Calculated properties

| compound | system | theory | shortest bond from adsorbate C to surface Y [Å] | shortest bond from adsorbate Al to surface O [Å] | largest change in Al-C bond length on adsorption [Å] |
|---|---|---|---|---|---|
| AlEt3 adsorbed on hydroxylated bixbyite Y2O3(111), with 3.1 bridging OH per nm² | coverage 0.52 per nm², intact | r2SCAN+rVV10 | 2.88 | 1.80 | 0.107 |